samarium zirconium fluoride (SmZrF₇) [P2₁]
functional: GW (G₀W₀@r2SCAN)
remark: 4f levels left out
computed band gap E_g: 10.99 eV

barium gold silicide (BaAu₆Si₂) [P4/mmm]
functional: r²SCAN
average interband ε₂ between 800 and 2500 nm: 19

zirconium platinum aluminum silicide (Zr₂Pt₄AlSi₃) [P-4m2]
functional: r²SCAN
V_zz(Zr): 5.80 ×10²¹ V/m²
Zr quadrupolar asymmetry parameter η_Q: 0.38
Zr quadrupolar coupling magnitude: 24.7 MHz
max. NQR freq. (Zr): 7.21 MHz
V_zz(Al): -0.97 ×10²¹ V/m²
Al quadrupolar asymmetry parameter η_Q: 0.00

KSn5Br11 [C2/m]
functional: r2SCAN+rVV10
E_form: -0.90 eV/atom

CrAmOS₂ [C2/m]
functional: r²SCAN
hole eff. mass (25° from ab-plane normal): 1.5 mₑ
m_h* at 9° from [10−1]: 5.9 mₑ
hole effective mass along [010]: 9.6 mₑ

Li₂BaSiS₄ [I-42m]
functional: r²SCAN
E_form: -1.60 eV/atom

Sc2Hf2Zr3 [C2/m]
functional: r²SCAN
g(E_F): 0.92 per eV per atom

Sc₃Ru₂PdGa₃ intermetallic [P-62m]
functional: r²SCAN
minimum Pd–Ga interatomic distance: 2.61 angstrom
minimum Ru–Ga interatomic distance: 2.62 angstrom
minimum Sc–Ru interatomic distance: 2.77 angstrom

tungsten cobalt phosphide (WCoP) [P2₁/m]
functional: r²SCAN
ρλ product along the least favorable axis: 49.2 ×10⁻¹⁶ Ω m²

copper manganese plutonium oxide (CuMnPu₂O₈) [Cmmm]
functional: r²SCAN
minimum Mn–O interatomic distance: 1.84 angstrom
minimum Cu–O interatomic distance: 1.87 angstrom
minimum Pu–O interatomic distance: 1.97 angstrom

La₆YAg₅ intermetallic [Cmmm]
functional: r²SCAN
ε_1 at 633 nm: -8.5
imaginary part of the relative permittivity at 633 nm: 15

C12H11ClN4O [P-1]
functional: r2SCAN+rVV10
E_hull: 256 meV per atom
crystal binding energy relative to isolated atoms: 4.98 eV/atom
ρ: 1.55 g/cm³

Sr5In2N4 [Cmce]
functional: r²SCAN
5s-projected electron count per In site in the occupied bands: 1.1
occupied In 5s band centre relative to E_F: -5.51 eV
5p-projected electron count per In site in the occupied bands: 1.7
occupied In 5p band centre relative to E_F: -2.41 eV
2p-projected electron count per N site in the occupied bands: 4.6
occupied N 2p band centre relative to E_F: -1.86 eV

francium technetium bromide (Fr₂TcBr₆) [Fm-3m]
functional: r2SCAN+rVV10
mean-field ordering temperature: 13 K
paramagnetic Curie–Weiss temperature: -39 K
width of the magnon spectrum: 4.5 meV
maximum magnon velocity: 3.7 km s⁻¹

Pr₂Be₂GeO₇ [P-42₁m]
functional: r²SCAN
conduction-band effective mass: 0.55 mₑ

ScZnInGa intermetallic [Pmmm]
functional: r²SCAN
5p-projected electron count per In site in the occupied bands: 2.4
occupied In 5p band centre relative to E_F: -3.50 eV
4s-projected electron count per Ga site in the occupied bands: 1.2
occupied Ga 4s band centre relative to E_F: -6.32 eV
4p-projected electron count per Ga site in the occupied bands: 2.5
occupied Ga 4p band centre relative to E_F: -3.09 eV

SrCaCu2O4 [I4/mmm]
functional: r²SCAN
E_form: -1.95 eV/atom

dysprosium osmium boride (DyOsB₂) [Pnma]
functional: r²SCAN
g(E_F): 0.37 per eV per atom

LaMgPd₂Zn₂ intermetallic [P-3m1]
functional: r²SCAN
CIELAB lightness L*: 81
a* value: 3
b* value: 14
C*_ab: 15

PtAsSe₄ [C2/m]
functional: r2SCAN+rVV10
CIELAB lightness L*: 72
a* value: 0.00
b* value: -4
C*_ab: 4

potassium strontium mercury antimonide (KSrHgSb) [F-43m]
functional: r2SCAN+rVV10
conduction-band density-of-states effective mass: 1.9 mₑ
electron effective density of states (Nc) at room temperature: 6.4e+19 cm^-3
energy separation to the next conduction band: 0.12 eV
effective mass of holes: 0.35 mₑ
hole density-of-states effective mass: 1.9 mₑ
hole effective density of states (Nv) at room temperature: 6.7e+19 cm^-3

RbCuPuTe₂Se [P2₁/m]
functional: r2SCAN+rVV10
magnitude of the Pu spin magnetic moment with spin-orbit coupling: 4.33 μB

Ca₂Au₇Zn intermetallic [P-4m2]
functional: r²SCAN
reflectance at a wavelength of 450 nm: 44 %
reflectance at a wavelength of 550 nm: 58 %
reflectance at a wavelength of 633 nm: 63 %
reflectance at a wavelength of 650 nm: 64 %

Ge₃Si [P-4m2]
functional: r²SCAN
conduction-band effective mass: 0.13 mₑ

iron molybdenum selenide (FeMo₂Se₄) [P-1]
functional: r²SCAN
avg. Bader charge (Fe): 0.42 e
avg. Bader charge (Mo): 0.97 e
avg. Bader charge (Se): -0.59 e

AgV3O8 [C2/m]
functional: r2SCAN shifted to the HSE06 gap
n_c(589 nm): 1.54
refractive index at 589 nm normal to the bc plane: 2.60
n (E ∥ b, λ = 589 nm): 2.64

Ca2Fe3B5 [C2]
functional: r²SCAN
nearest-neighbour B–B distance: 1.63 angstrom
minimum Fe–B interatomic distance: 1.84 angstrom
minimum Ca–B interatomic distance: 2.56 angstrom

Hf₃Zn₂Al₄ intermetallic [C2/m]
functional: r²SCAN
V_zz(Zn): 2.37 ×10²¹ V/m²
Zn quadrupolar asymmetry parameter η_Q: 0.02
Zn quadrupolar coupling magnitude: 7.00 MHz
max. NQR freq. (Zn): 2.10 MHz

C₁₁H₁₂F₃NO₂ [P2₁]
functional: r2SCAN+rVV10
avg. Bader charge (C): 0.32 e
avg. Bader charge (H): 0.06 e
avg. Bader charge (O): -0.86 e
avg. Bader charge (N): -0.52 e
avg. Bader charge (F): -0.67 e

CsNO₂ [P3₁21]
functional: r²SCAN
E_form: -0.99 eV/atom
measured: CsNO2 (Pm-3m): formation enthalpy = -369.45 kJ/mol (298.15 K)

MnSnGeCl₆ [P-31c]
functional: r2SCAN+U+rVV10
highest spin moment in any atom-centred sphere: 4.49 μB

TbRu₂CP [Cmcm]
functional: r²SCAN
N_5d(E_F) of Tb in states/(eV·Tb atom): 0.25
N_4d(E_F) of Ru in states/(eV·Ru atom): 0.47
N_2p(E_F) of C in states/(eV·C atom): 0.11
N_3p(E_F) of P in states/(eV·P atom): 0.089